Computed values

Formula	Space group	Method	Remark	Result	lab value
TiW(110) [bcc (110)] deposited on CdF2(110), fit 3	-	r2SCAN+rVV10	this method failed a lab check: work of separation	work of separation 2.69 J/m²	-
KY3ThCoNi2C9	Pc	r2SCAN	-	formation energy -0.2 eV/atom	-
TiO2(101) (I41/amd) deposited on cubic ZnS(110)	-	r2SCAN+rVV10	-	work of separation 0.969 J/m²; shortest distance across 2.01 Å; interface dipole -0.279 eV	-
defect pyrochlore potassium tantalate	-	r2SCAN	-	density 6.02 g/cm³; energy above competing phases 47 meV/atom; cohesive energy 6.35 eV/atom	KTaO3 (cubic perovskite, Pm-3m): density 7.012 g/cm³
Si(111)/Y3TaO7(110) heterostructure	-	r2SCAN+rVV10 with HSE06 band edges	-	valence offset (film less substrate) 3.38 eV; conduction offset (film less substrate) -0.572 eV	-
SiC(110) (F-43m) deposited on BaAgSb(11-20)	-	r2SCAN+rVV10	-	work of separation 1.34 J/m²; shortest distance across 2.19 Å; interface dipole 1.95 eV	-
SnS2(0001) deposited on V2O5(001)	-	r2SCAN+rVV10	-	work of separation 0.193 J/m²; shortest distance across 3.16 Å; interface dipole -0.523 eV	-
eta-Ti4Cu2O	-	r2SCAN	-	formation energy -1.0 eV/atom	-
1L-MoSSe (Se side down)/HfN(100) interface	-	r2SCAN+rVV10 with HSE06 band edges	this method failed a lab check: a barrier's change between two contacts, against spectra	electron barrier 0.385 eV; hole barrier 1.56 eV	-
hexagonal NbN(10-10) deposited on Pt6Si5(001)	-	r2SCAN+rVV10	-	work of separation 2.24 J/m²; shortest distance across 1.79 Å; contact potential 0.228 eV	-
MgO(100) deposited on CuGaS2(110)	-	r2SCAN+rVV10	-	work of separation 0.438 J/m²; shortest distance across 1.92 Å; interface dipole -1.23 eV	-
Cr2AlC(0001) deposited on GaS(0001)	-	r2SCAN+rVV10	-	shortest distance across 2.26 Å; interface dipole 0.471 eV	-
KMgF3(110)/MgAl2O4(110) heterostructure, fit 2	-	r2SCAN+rVV10 with HSE06 band edges	-	valence offset (film less substrate) -2.64 eV; conduction offset (film less substrate) -0.115 eV	-
monolayer GaSe on Cu(111)	-	r2SCAN+rVV10	-	unrelaxed work of separation 0.658 J/m²; spacing 2.51 Å; work function of the contact 4.96 eV; change of vacuum level on adding the sheet -0.937 eV	-
B2 Co2 Y1	I4/mmm	r2SCAN	-	shear modulus 114 GPa; Young's modulus 275 GPa	-
junction between In0.0625Ga0.9375As0.5625Sb0.4375 and In0.5625Al0.4375As grown on InP(001)	-	HSE06 + SOC	-	electron barrier from the first layer into the second 0.0345 eV; hole barrier from the first layer into the second 0.610 eV; calculated first layer's gap 0.648 eV; calculated second layer's gap 1.29 eV	-
NiB(010)/Si2N2O(010) interface	-	r2SCAN+rVV10 with HSE06 band edges	this method failed a lab check: a barrier's change between two metals on one substrate	electron barrier 4.34 eV; hole barrier 2.31 eV	-
junction between InP and MgSe grown on InP(110)	-	HSE06 + SOC	-	hole barrier from the first layer into the second 1.40 eV; calculated first layer's gap 1.38 eV; calculated second layer's gap 3.53 eV	-
In3 Sn1 Te4 Zr4	P-42m	r2SCAN, harmonic	-	lowest optical phonon at Γ (negative if imaginary) by r2SCAN 57 cm⁻¹; highest phonon at Γ without the LO shift by r2SCAN 207 cm⁻¹; lowest phonon among the waves that double the cell (negative if imaginary) by r2SCAN 43 cm⁻¹; most imaginary phonon (negative, or 0 if there is none) by r2SCAN 0 cm⁻¹; top of the phonon spectrum by r2SCAN 207 cm⁻¹; mean phonon frequency by r2SCAN 129 cm⁻¹	-
1L-PtSe2/WSi2(110) interface	-	r2SCAN+rVV10	-	unrelaxed work of separation 1.21 J/m²; spacing 2.58 Å; work function of the contact 4.27 eV; change of vacuum level on adding the sheet 0.624 eV	-
junction between Al0.1875Ga0.8125N and AlN grown on Al0.5625Ga0.4375N(0001)	-	HSE06 + SOC	this method failed a lab check: barrier for holes	hole barrier from the first layer into the second 0.562 eV	-
junction between InAs0.8125Sb0.1875 and AlAs0.125Sb0.875 grown on InAs(001)	-	HSE06 + SOC	-	electron barrier from the first layer into the second 1.30 eV; hole barrier from the first layer into the second 0.0848 eV; calculated first layer's gap 0.112 eV; calculated second layer's gap 1.50 eV	-
La2Hf2O7(110)/cubic PbTiO3(110) heterostructure	-	r2SCAN+rVV10 with HSE06 band edges	-	valence offset (film less substrate) -0.679 eV; conduction offset (film less substrate) 2.52 eV	-
LiCl(100) deposited on HfO2(010) (Pbca)	-	r2SCAN+rVV10	-	work of separation 1.30 J/m²; shortest distance across 1.85 Å; interface dipole -1.46 eV	-
hexagonal Co(10-10)/Lu2Si2O7(110) interface	-	r2SCAN+rVV10 with HSE06 band edges	this method failed a lab check: a barrier's change between two metals on one substrate	electron barrier 2.23 eV; hole barrier 4.49 eV	-
2D heterostructure TeO2/ZrNBr	-	r2SCAN+rVV10 with HSE06 band edges	-	electron barrier from the lower sheet into the upper 1.48 eV	-
FePd(001) deposited on SrO(100)	-	r2SCAN+rVV10	this method failed a lab check: work of separation	work of separation 1.37 J/m²	-
Pt(110) deposited on YCrO3(001)	-	r2SCAN+rVV10	-	shortest distance across 1.99 Å; interface dipole 0.762 eV	-
Fm-3m KF(100) on Cmc21 Rb2S3(110), fit 2	-	r2SCAN+rVV10 with HSE06 band edges	-	valence offset (film less substrate) -3.79 eV; conduction offset (film less substrate) 2.21 eV	-
Fm-3m Ag(100) on Pmc21 AlGaN2(010) [wurtzite (10-10)], fit 2	-	r2SCAN+rVV10 with HSE06 band edges	this method failed a lab check: a barrier's change between two metals on one substrate	electron barrier 2.31 eV; hole barrier 2.08 eV	-
MgBr2(0001) deposited on YOF(0001)	-	r2SCAN+rVV10	-	work of separation 0.292 J/m²; shortest distance across 3.37 Å; interface dipole -0.310 eV	-
CaO(100) deposited on SiO2(100) (P41212), fit 2	-	r2SCAN+rVV10	-	shortest distance across 1.63 Å	-